When an O atom (bonded to 2 Ga and 1 Zn at 1.83 to 1.99 Å) (the higher in coupling of 2 such) in low-density non-crystalline InGaZnO4 (mass density 4.75 g/cm³) (no defects, quench #1) is calculated with LAK on r2SCAN geometries (remark: such values missed their lab check; a learned potential made the glass), the ¹⁷O quadrupole coupling constant (C_Q) is 4.51 MHz.